Compound, Symmetry, System, Functional, Remark, Result
TaV3O8, Cmmm, -, PET-OMat-S (machine-learned potential), -, lowest optical phonon frequency at Γ (imaginary shown as negative) 66.87 cm-1
MgW, Cmmm, -, PET-OMat-S (machine-learned potential), -, lowest optical phonon frequency at Γ (imaginary shown as negative) 107.5 cm-1
CaRu2SnO6, R32, -, revTPSS, -, DOS near EF (about ±0.2 eV) 0.526 states/eV per atom; spin polarization near EF -53.67 %; highest spin moment of any atom 0.949 μB
Ag2SnCSiO7, P2_1/m, -, DFT (PBEsol), -, CBM effective mass 0.44 m0
Hf4SeS7, -, atomically thin sheet, DFT (PBE), doubtful, conduction band minimum below the vacuum level 5.11 eV
MgCuPCl, Pmm2, "under uniaxial strain of +1.5% in the [100] direction, other dimensions fixed", LAK, -, DOS near EF (about ±0.2 eV) 0.233 states/eV per atom; average band velocity magnitude at EF 4.842 10⁵ m/s
α-germanium monotelluride, R3m, (11-20) in-plane biaxial strain of -1.5%, HSE06@PBE, -, calculated minimum vertical band gap 0.614 eV
GdAl3BC2, P6_3mc, -, PBE+U, -, mean atomic volume 13.5 Å³/atom
Ga2Al2P3As, Amm2, -, SevenNet-l3i5+D3(BJ) (machine-learned potential), -, mean atomic volume 20.7 Å³/atom
NiCuAl2, Cm, -, DFT (PBE), -, enthalpy of formation -0.39 eV atom⁻¹
MgZnSi2As4, I-4, -, DFT (r2SCAN), -, mh* (harmonic average over directions) 0.225 m0
Ta2Si4C5Ge, P3m1, -, rev-vdW-DF2, -, mean atomic volume 12.6 Å³/atom